Calculated properties

| formula | symmetry | system | method | remark | solute-vacancy binding energy (positive if they attract) [eV] |
|---|---|---|---|---|---|
| Mo3Al | Pm-3n | Sb migration by the vacancy mechanism, starting from Sb on Mo's site and a vacancy of Mo, whose lowest pair has Sb moved to Al's site | PBEsol on r2SCAN geometries | not checked against measurements; the host rearranges differently round the pair and the lone vacancy | 1.74 |
| NbSi₂ | P6₂22, no. 180 | Y diffusion via vacancies, substitutional on the Nb site, paired with V_Nb | optB86b-vdW on r2SCAN geometries | not checked against measurements | 0.24 |